Simulation summary

(0001)-oriented Cu$_{2}$Hg$_{5}$Ti$_{4}$Te$_{6}$S$_{2}$ surface (P$\bar{3}$m1, trigonal) | r²SCAN | work function 5.8 eV